First-principles data

Ti-substituted R3m InGaZnO4 (In-site fraction 6.25%, dopant density 7.7×10²⁰ cm⁻³), host crystal with unmixed Ga and Zn layers at its undoped r2SCAN lattice constants, regularly spaced neutral dopants, without spin-orbit effects / LAK on r2SCAN geometries (remark: not checked against measurements; dopant states pin the Fermi level, so the carrier count is an estimate) / mean energy of the third-lowest Ti d level in the conduction band (above the valence band edge): 5.08 eV / bottom of the third-lowest Ti d level in the conduction band (above the valence band edge): 4.99 eV / top of the third-lowest Ti d level in the conduction band (above the valence band edge): 5.26 eV / filling of the third-lowest Ti d level in the conduction band: 0.0 % / share on Ti of the third-lowest Ti d level in the conduction band: 48 %